{"compound": "RhF₃", "space_group": "R3̄c", "system": "F interstitial", "method": "HSE06", "acceptor ionization energy (0/-1) [eV]": 1.54, "charge-state transition level (0/-1) under the CBM [eV]": 1.60}
{"compound": "HfZrO₄", "space_group": "Pc", "system": "H interstitial next to W replacing Hf, compositionally ordered alloy", "method": "HSE06", "remark": "some electrons of W_Hf–H_i(-3) may be the host's own", "binding energy of the complex (> 0 is attractive) for W_Hf⁻² + Hᵢ⁻¹ → (W_Hf–Hᵢ)⁻³ [eV]": 0.48}